compound; system; functional; remark; Cu-I bond length in the transition state (breaking bond) [angstrom]; iodine-aluminum distance in the activated complex (bond being formed) [angstrom]; transition-state imaginary-mode wavenumber with immobile slab atoms, sign dropped [1/cm]; net charge on the adsorbate at the saddle point (Bader partitioning) [e]; zero-point energy correction to the forward activation energy [eV]
reaction CuI* + Al* → AlI* + Cu* on Al-terminated θ-CuAl2(001) precovered with 15.7 Al per nm²; 1.46 nm² cell; rev-vdW-DF2; "the surface itself rearranges; the barrier may be too low, as DFT didn't follow the whole path; DFT didn't follow the whole path"; 2.67; 3.42; 6; -1.47; -0.01